Relaxed structures from a DFT study of interstitial Ni at the P core of the 90° Shockley partial in GaP (F-43m)

They can include metastable forms and reference structures, such as a clean host or a free molecule. Learned potentials proposed many of the starting structures, and made any amorphous part.

The defect in the dipole's cell (Ga288NiP288, charge -3, net moment 1 μB), relaxed in r2SCAN:
577
Lattice="18.8726 -18.9398 0.0166 21.1277 18.9398 -0.0294 0 0 15.4207" pbc="T T T"
P 19.654 -16.171 0.033
Ga 21.852 -15.371 0.025
P 15.069 -13.015 0.024
P 21.751 -13.008 0.013
Ga 17.299 -12.223 0.021
P 10.559 -9.87 0.023
P 17.274 -9.854 0.012
Ga 19.505 -9.067 0.007
P 19.543 -6.703 0.003
Ga 8.267 -5.879 0.017
Ga 15.096 -5.901 0.001
P 8.181 -3.516 0.018
Ga 3.673 -2.753 0.025
Ga 17.491 -2.755 -0.003
P 17.821 -0.405 -0.004
P 36.725 -0.417 0.035
P 34.079 2.708 0.02
Ga 29.438 3.472 0.009
Ga 15.997 3.615 -0.009
Ga 36.299 3.555 0.013
P 22.676 5.926 -0.015
P 29.429 5.868 -0.008
P 16.069 5.955 -0.012
Ga 18.275 6.727 -0.013
Ga 24.919 6.709 -0.016
Ga 31.684 6.665 0.006
P 18.297 9.075 -0.013
P 24.953 9.077 -0.011
Ga 13.885 9.804 -0.017
Ga 20.506 9.872 -0.011
Ga 27.19 9.869 -0.008
P 13.865 12.134 -0.006
P 20.474 12.228 -0.01
P 27.166 12.239 -0.011
Ga 22.686 13.022 -0.009
P 22.589 15.38 -0.006
Ga 18.125 16.155 -0.004
Ga 30.63 -2.938 0.086
P 3.354 -0.396 0.089
Ga 1.123 0.408 0.05
Ga 7.602 0.396 0.051
Ga 13.377 0.594 0.233
P 31.172 -0.659 0.423
Ga 11.159 0.591 1.297
P 33.109 -0.61 1.638
P 11.77 -3.43 1.79
P 10.549 2.836 1.825
P 18.429 -13.005 1.948
P 25.041 -12.974 1.914
Ga 20.645 -12.218 1.94
P 13.905 -9.871 1.939
P 20.613 -9.856 1.933
P 27.212 -9.852 1.907
Ga 16.148 -9.071 1.941
Ga 22.828 -9.057 1.927
Ga 29.43 -9.119 1.918
P 29.417 -6.791 1.923
P 16.191 -6.696 1.941
P 22.858 -6.701 1.922
P 9.451 -6.636 1.94
Ga 18.439 -5.912 1.932
Ga 25.078 -5.916 1.914
Ga 11.708 -5.819 1.876
P 25.173 -3.559 1.909
P 18.568 -3.547 1.933
Ga 33.716 -2.886 1.89
Ga 27.399 -2.793 1.915
Ga 14.118 -2.698 1.902
Ga 20.82 -2.745 1.918
P 21.133 -0.392 1.903
P 27.656 -0.435 1.857
Ga 16.821 0.398 1.944
Ga 23.408 0.405 1.859
Ga 37.825 0.428 1.915
P 4.078 2.768 1.936
P 17.033 2.762 1.917
P 23.68 2.763 1.892
Ga 25.961 3.526 1.884
Ga 6.244 3.618 1.895
Ga 19.248 3.56 1.917
Ga 12.711 3.678 1.893
P 32.796 5.804 1.934
P 19.355 5.921 1.916
P 26.044 5.905 1.9
P 12.761 6.003 1.913
Ga 14.979 6.722 1.916
Ga 21.577 6.718 1.915
Ga 28.302 6.686 1.92
Ga 8.367 6.752 1.87
P 14.987 9.058 1.919
P 21.613 9.081 1.918
P 28.328 9.077 1.917
Ga 17.189 9.85 1.914
Ga 23.84 9.875 1.918
P 17.156 12.195 1.909
P 23.816 12.241 1.922
Ga 19.35 13.005 1.916
Ga 26.044 13.046 1.924
P 19.252 15.361 1.916
Ga 21.44 16.17 1.915
P 21.168 18.536 1.92
P 16.328 -16.159 1.967
Ga 18.542 -15.366 1.96
Ga 13.903 -12.264 1.951
Ga 9.44 -9.037 1.951
Ga 31.64 -6.103 1.957
P 31.6 -3.807 2.002
P 4.837 -3.528 1.959
Ga 7.067 -2.683 1.987
P 14.627 -0.383 1.972
Ga 4.479 0.413 2.002
P 30.469 2.662 1.977
Ga 32.84 3.367 1.954
P 6.761 -0.325 2.109
Ga 29.863 0.341 2.052
P 11.313 -0.349 3.521
Ni 32.751 -0.437 3.746
Ga 26.122 -9.08 3.84
P 26.127 -6.738 3.844
P 12.808 -6.641 3.836
Ga 28.341 -5.997 3.85
Ga 21.773 -5.905 3.849
P 34.843 -3.608 3.834
P 21.894 -3.547 3.843
Ga 24.127 -2.748 3.839
Ga 10.755 -2.643 3.77
P 24.398 -0.393 3.82
Ga 26.638 0.403 3.808
P 27.032 2.749 3.836
P 13.738 2.768 3.808
P 20.336 2.761 3.838
P 7.285 2.893 3.843
Ga 15.946 3.549 3.84
Ga 22.581 3.557 3.829
Ga 9.479 3.666 3.771
P 16.043 5.908 3.844
P 22.69 5.926 3.836
P 9.467 6.003 3.789
Ga 18.255 6.702 3.843
Ga 24.935 6.713 3.833
Ga 11.672 6.757 3.838
P 11.667 9.087 3.837
P 18.283 9.059 3.844
P 24.975 9.091 3.84
Ga 20.494 9.86 3.845
Ga 27.217 9.9 3.846
P 20.459 12.219 3.848
P 27.222 12.29 3.845
Ga 16.056 12.986 3.834
Ga 22.671 13.014 3.846
P 22.564 15.374 3.848
Ga 18.14 16.145 3.848
P 19.653 -16.171 3.889
Ga 21.856 -15.372 3.881
P 15.078 -12.997 3.879
P 21.748 -13.013 3.868
Ga 17.307 -12.215 3.876
Ga 23.951 -12.214 3.856
P 10.554 -9.882 3.874
P 17.279 -9.853 3.866
P 23.913 -9.86 3.853
Ga 19.508 -9.066 3.86
Ga 12.783 -9.039 3.86
P 19.547 -6.706 3.855
Ga 15.073 -5.879 3.866
Ga 8.339 -5.777 3.874
P 28.365 -3.666 3.851
P 15.171 -3.506 3.872
P 8.364 -3.362 3.88
Ga 30.561 -2.928 3.913
Ga 3.642 -2.762 3.876
Ga 17.462 -2.741 3.857
P 3.323 -0.401 3.879
P 17.807 -0.392 3.905
P 36.882 -0.416 3.872
Ga 1.093 0.406 3.875
Ga 13.522 0.389 3.882
Ga 20.059 0.403 3.852
P 34.106 2.74 3.895
Ga 29.345 3.497 3.893
Ga 36.316 3.589 3.869
P 29.401 5.883 3.862
Ga 31.666 6.65 3.856
Ga 13.893 9.813 3.855
P 13.878 12.136 3.87
P 30.653 -0.617 3.966
Ga 34.765 0.466 4.037
Ga 7.743 0.589 4.106
Ga 9.956 0.585 5.168
P 10.524 2.832 5.68
Ga 12.724 3.587 5.743
Ga 8.372 6.746 5.731
P 16.319 -16.176 5.826
Ga 18.533 -15.376 5.82
P 18.424 -13.012 5.805
P 25.041 -12.974 5.795
Ga 13.892 -12.271 5.804
Ga 20.641 -12.223 5.797
P 13.9 -9.878 5.785
P 20.608 -9.86 5.789
P 27.219 -9.853 5.764
Ga 16.144 -9.081 5.791
Ga 22.823 -9.059 5.778
Ga 29.434 -9.098 5.777
Ga 9.438 -9.044 5.8
P 29.429 -6.77 5.777
P 16.192 -6.71 5.781
P 22.851 -6.702 5.778
P 9.448 -6.643 5.8
Ga 31.642 -6.03 5.806
Ga 18.438 -5.922 5.78
Ga 25.07 -5.915 5.772
Ga 11.703 -5.824 5.782
P 31.626 -3.722 5.831
P 4.811 -3.554 5.793
P 18.565 -3.56 5.774
P 25.161 -3.56 5.773
P 11.757 -3.43 5.779
Ga 33.788 -2.866 5.802
Ga 20.813 -2.756 5.769
Ga 27.383 -2.78 5.776
Ga 7.027 -2.698 5.789
Ga 14.076 -2.678 5.821
P 33.436 -0.573 5.801
P 21.114 -0.402 5.772
P 27.622 -0.427 5.754
Ga 4.313 0.402 5.835
Ga 16.668 0.404 5.827
Ga 23.342 0.415 5.752
Ga 37.843 0.406 5.847
P 30.444 2.638 5.811
P 4.07 2.771 5.796
P 17.015 2.757 5.772
P 23.657 2.769 5.766
Ga 32.798 3.378 5.809
Ga 19.243 3.546 5.765
Ga 6.245 3.619 5.792
Ga 25.927 3.553 5.768
P 32.781 5.809 5.784
P 12.753 5.94 5.752
P 19.353 5.911 5.768
P 26.031 5.923 5.772
Ga 14.964 6.705 5.773
Ga 21.578 6.707 5.765
Ga 28.291 6.694 5.791
P 14.98 9.048 5.785
P 21.611 9.071 5.769
P 28.323 9.081 5.781
Ga 17.183 9.852 5.77
Ga 23.837 9.862 5.769
P 17.148 12.201 5.772
P 23.807 12.226 5.77
Ga 19.345 13.009 5.778
Ga 26.033 13.026 5.768
P 19.247 15.366 5.785
Ga 21.441 16.173 5.783
P 21.209 18.542 5.806
P 6.498 -0.381 5.86
P 14.374 -0.325 5.939
Ga 29.89 0.273 5.944
P 9.802 -0.372 7.372
Ga 10.404 -2.667 7.618
Ga 9.494 3.638 7.623
P 19.655 -16.174 7.747
Ga 21.851 -15.372 7.738
P 15.051 -13.035 7.732
P 21.751 -13.01 7.724
Ga 17.282 -12.235 7.729
Ga 23.944 -12.183 7.711
P 10.55 -9.882 7.73
P 17.264 -9.866 7.722
P 23.916 -9.836 7.706
Ga 12.788 -9.067 7.714
Ga 19.495 -9.075 7.716
Ga 26.131 -9.064 7.69
P 12.834 -6.683 7.69
P 19.532 -6.712 7.713
P 26.146 -6.72 7.694
Ga 28.362 -5.962 7.698
Ga 8.266 -5.88 7.728
Ga 15.09 -5.907 7.711
Ga 21.76 -5.915 7.706
P 21.87 -3.555 7.705
P 28.417 -3.626 7.69
P 34.839 -3.643 7.749
P 8.181 -3.517 7.728
P 15.217 -3.545 7.704
Ga 3.67 -2.755 7.736
Ga 17.486 -2.759 7.705
Ga 24.099 -2.753 7.693
Ga 30.612 -2.826 7.75
P 17.815 -0.41 7.704
P 24.352 -0.396 7.694
P 36.706 -0.416 7.718
Ga 20.044 0.403 7.69
Ga 26.587 0.395 7.657
P 27.021 2.74 7.698
P 34.033 2.678 7.72
P 7.336 2.781 7.698
P 20.322 2.759 7.698
P 13.81 2.89 7.696
Ga 29.347 3.468 7.738
Ga 36.259 3.531 7.714
Ga 16.002 3.611 7.7
Ga 22.565 3.56 7.698
P 22.677 5.923 7.699
P 29.4 5.865 7.725
P 9.463 5.978 7.653
P 16.073 5.952 7.701
Ga 31.66 6.648 7.712
Ga 11.673 6.728 7.675
Ga 18.278 6.728 7.695
Ga 24.92 6.707 7.704
P 11.668 9.063 7.678
P 18.296 9.079 7.697
P 24.953 9.075 7.703
Ga 13.878 9.833 7.711
Ga 20.506 9.87 7.698
Ga 27.191 9.863 7.712
P 13.851 12.169 7.732
P 20.472 12.226 7.702
P 27.166 12.235 7.703
Ga 16.047 12.967 7.713
Ga 22.684 13.02 7.701
P 22.586 15.377 7.705
Ga 18.117 16.164 7.71
P 31.001 -0.548 7.796
P 3.354 -0.397 7.806
Ga 34.405 0.312 7.761
Ga 1.123 0.405 7.777
Ga 7.602 0.395 7.764
Ga 13.382 0.593 7.939
Ga 11.162 0.591 9.005
P 11.769 -3.432 9.5
P 27.639 -0.448 9.548
P 10.551 2.836 9.534
P 25.045 -12.972 9.623
Ga 20.637 -12.225 9.648
P 13.9 -9.879 9.648
P 20.606 -9.864 9.641
P 27.223 -9.846 9.613
Ga 22.821 -9.065 9.636
Ga 29.446 -9.113 9.619
P 29.44 -6.785 9.613
P 22.849 -6.709 9.631
P 9.45 -6.638 9.649
Ga 18.431 -5.918 9.643
Ga 25.069 -5.928 9.62
Ga 11.706 -5.821 9.585
P 18.553 -3.553 9.647
P 25.155 -3.572 9.613
Ga 20.8 -2.751 9.634
Ga 27.375 -2.801 9.598
Ga 14.117 -2.7 9.612
P 21.07 -0.394 9.642
Ga 23.311 0.416 9.622
Ga 37.78 0.39 9.636
P 4.08 2.768 9.647
P 17.034 2.758 9.628
P 23.659 2.767 9.631
Ga 25.944 3.54 9.638
Ga 6.246 3.62 9.606
Ga 19.248 3.558 9.63
Ga 12.713 3.678 9.601
P 32.784 5.807 9.636
P 19.356 5.919 9.625
P 26.035 5.914 9.636
P 12.762 6.004 9.622
Ga 14.979 6.725 9.626
Ga 21.577 6.719 9.628
Ga 8.371 6.757 9.578
P 14.987 9.062 9.631
P 21.613 9.082 9.628
P 28.328 9.067 9.641
Ga 17.191 9.848 9.63
Ga 23.839 9.877 9.631
P 17.158 12.191 9.634
P 23.816 12.242 9.632
Ga 19.349 13.01 9.628
Ga 26.044 13.047 9.635
P 19.25 15.363 9.629
Ga 21.436 16.17 9.628
P 21.145 18.532 9.635
P 16.311 -16.183 9.663
Ga 18.523 -15.379 9.665
P 18.42 -13.016 9.654
Ga 13.894 -12.274 9.661
Ga 16.142 -9.077 9.651
Ga 9.437 -9.04 9.66
P 16.185 -6.702 9.651
Ga 31.628 -5.967 9.678
P 31.597 -3.633 9.725
P 4.836 -3.528 9.67
Ga 33.766 -2.754 9.663
Ga 7.066 -2.683 9.697
P 33.343 -0.47 9.674
P 14.626 -0.384 9.683
Ga 29.931 0.26 9.728
Ga 4.478 0.413 9.716
Ga 16.82 0.395 9.656
P 30.478 2.617 9.675
Ga 32.825 3.375 9.654
Ga 28.301 6.671 9.66
P 6.76 -0.325 9.821
P 11.313 -0.349 11.23
Ga 26.117 -9.099 11.545
P 26.117 -6.763 11.547
P 12.808 -6.639 11.546
Ga 28.34 -6.067 11.538
P 28.336 -3.756 11.512
Ga 24.113 -2.759 11.539
Ga 10.755 -2.643 11.48
P 24.38 -0.403 11.537
Ga 34.537 0.345 11.458
Ga 26.615 0.364 11.458
P 13.737 2.768 11.518
Ga 15.945 3.545 11.549
Ga 9.481 3.668 11.48
P 16.044 5.903 11.55
P 9.469 6.006 11.499
Ga 11.674 6.76 11.547
P 11.667 9.091 11.546
P 19.645 -16.175 11.594
Ga 21.849 -15.377 11.589
P 15.073 -13.024 11.584
P 21.743 -13.018 11.576
Ga 17.298 -12.229 11.581
Ga 23.946 -12.222 11.564
P 10.554 -9.878 11.583
P 17.275 -9.863 11.574
P 23.907 -9.87 11.56
Ga 19.503 -9.074 11.569
Ga 12.786 -9.037 11.567
P 19.542 -6.711 11.565
Ga 15.072 -5.878 11.577
Ga 21.768 -5.912 11.557
Ga 8.34 -5.777 11.584
P 21.884 -3.553 11.553
P 34.855 -3.613 11.568
P 15.168 -3.506 11.585
P 8.364 -3.362 11.59
Ga 3.642 -2.759 11.585
Ga 17.457 -2.742 11.574
P 3.314 -0.399 11.59
P 17.788 -0.392 11.63
P 36.786 -0.412 11.587
Ga 1.077 0.401 11.585
Ga 13.521 0.389 11.593
Ga 20.031 0.407 11.59
P 27.064 2.709 11.561
P 34.081 2.708 11.569
P 20.326 2.764 11.56
P 7.287 2.894 11.553
Ga 29.417 3.415 11.615
Ga 36.293 3.546 11.56
Ga 22.569 3.568 11.555
P 29.423 5.83 11.593
P 22.684 5.934 11.555
Ga 18.256 6.696 11.552
Ga 24.927 6.725 11.556
Ga 31.674 6.656 11.561
P 18.287 9.05 11.552
P 24.972 9.1 11.556
Ga 13.886 9.833 11.554
Ga 20.495 9.861 11.555
Ga 27.217 9.904 11.56
P 13.868 12.165 11.562
P 20.462 12.22 11.556
P 27.222 12.293 11.556
Ga 16.054 12.985 11.557
Ga 22.672 13.017 11.557
P 22.565 15.376 11.558
Ga 18.145 16.167 11.561
Ga 30.473 -2.906 11.669
Ga 7.745 0.59 11.816
P 29.921 -0.604 12.118
Ga 9.957 0.586 12.878
P 27.879 -0.592 13.192
Ga 27.368 -2.889 13.425
P 33.542 -0.441 13.403
P 10.523 2.832 13.391
Ga 8.373 6.745 13.442
P 16.312 -16.177 13.531
Ga 18.527 -15.38 13.524
P 18.421 -13.015 13.513
P 25.04 -12.973 13.505
Ga 13.94 -12.225 13.508
Ga 20.638 -12.227 13.506
P 20.606 -9.864 13.498
P 27.221 -9.852 13.474
P 13.922 -9.846 13.493
Ga 16.161 -9.063 13.499
Ga 22.82 -9.068 13.486
Ga 29.438 -9.101 13.492
Ga 9.44 -9.043 13.51
P 29.432 -6.77 13.489
P 16.202 -6.696 13.491
P 22.847 -6.712 13.485
P 9.449 -6.642 13.511
Ga 31.648 -6.03 13.508
Ga 18.446 -5.914 13.492
Ga 25.068 -5.943 13.476
Ga 11.704 -5.823 13.492
P 31.616 -3.702 13.536
P 4.812 -3.551 13.502
P 18.573 -3.554 13.487
P 25.145 -3.591 13.468
P 11.756 -3.43 13.489
Ga 20.821 -2.751 13.484
Ga 33.753 -2.809 13.477
Ga 7.028 -2.697 13.498
Ga 14.074 -2.678 13.534
P 21.129 -0.398 13.491
Ga 4.313 0.403 13.541
Ga 16.657 0.405 13.548
Ga 23.362 0.416 13.469
Ga 37.799 0.402 13.524
P 4.068 2.772 13.504
P 17.008 2.757 13.486
P 23.67 2.771 13.477
Ga 19.234 3.55 13.481
Ga 25.949 3.546 13.462
Ga 32.935 3.517 13.502
Ga 6.244 3.619 13.501
Ga 12.723 3.588 13.453
P 12.75 5.942 13.462
P 19.349 5.913 13.481
P 26.039 5.919 13.48
P 32.84 5.896 13.493
Ga 14.963 6.7 13.474
Ga 21.571 6.714 13.479
Ga 28.301 6.688 13.492
P 14.982 9.043 13.475
P 21.609 9.076 13.481
P 28.328 9.078 13.487
Ga 17.187 9.837 13.477
Ga 23.834 9.87 13.481
P 17.16 12.183 13.473
P 23.808 12.232 13.481
Ga 19.351 13.01 13.485
Ga 26.033 13.032 13.477
P 19.255 15.368 13.492
Ga 21.444 16.178 13.493
P 21.181 18.544 13.514
P 6.499 -0.38 13.568
P 30.695 2.674 13.552
P 14.367 -0.324 13.654
Ga 31.337 0.351 13.707
P 9.802 -0.371 15.081
Ga 10.403 -2.666 15.329
P 24.516 -0.399 15.328
Ga 26.832 0.384 15.271
Ga 9.493 3.636 15.334
Ga 23.945 -12.182 15.421
P 23.918 -9.834 15.416
Ga 12.797 -9.056 15.425
Ga 26.134 -9.064 15.402
P 12.838 -6.675 15.4
P 26.15 -6.717 15.407
Ga 28.369 -5.964 15.416
Ga 21.774 -5.908 15.416
P 28.407 -3.614 15.398
P 34.842 -3.643 15.397
P 15.221 -3.54 15.416
P 21.897 -3.545 15.411
Ga 24.136 -2.748 15.397
Ga 34.473 0.346 15.392
Ga 20.054 0.405 15.404
P 27.109 2.738 15.358
P 7.334 2.781 15.408
P 20.323 2.762 15.407
P 13.807 2.891 15.408
Ga 22.566 3.563 15.399
P 9.46 5.977 15.365
Ga 11.67 6.727 15.389
P 11.664 9.063 15.396
Ga 16.054 12.956 15.394
